First-principles data

formula & system & functional & remark & log10 of the reaction rate per bond in 1/s from the Eyring equation at 80 °C with 1 M etchant \\
\hline
aqueous cleavage of the Si-Si bond of Si(AsH2)(SiH3)(OH)-SiH3 (a cluster model of silicon with arsenic) by HF2⁻ & 3 further explicit waters, etchant at 1 mol/L, associative path & r²SCAN-D4/SMD//B3LYP-D4 & this method missed its lab check; the change with temperature is unreliable & 0.6 \\
Si–Cl bond scission in SiCl(OH)$_2$-Cl by F⁻(aq) & 3 further explicit waters, etchant at 1 mol/L, associative path & r²SCAN-D4/SMD//B3LYP-D4 & this method missed its lab check; the change with temperature is unreliable & 7.5 \\
reaction in which HOCl oxidises the Ge–Ge bond of the germanium model fragment Ge(GeH$_3$)(OH)$_2$-GeH$_3$ in an aqueous medium & 3 further explicit waters, etchant at 1 mol/L, multistep oxidation & LC-ωPBE-D3(BJ)/SMD//B3LYP-D4 & this method missed its lab check; the change with temperature is unreliable; B3LYP-D4 and ωB97M-V disagree, so the saddle may be misplaced; ωB97M-V's barriers for Ge and SiGe are far above those from measured etch rates & -8.0 \\
aqueous cleavage of the Si-B bond of SiH2(OH)-BH3⁻ (a cluster model of boron-doped silicon) by HF & 3 further explicit waters, etchant at 1 mol/L, direct path with no adduct & LC-ωPBE-D3(BJ)/SMD//B3LYP-D4 & this method missed its lab check; the change with temperature is unreliable & 0.4 \\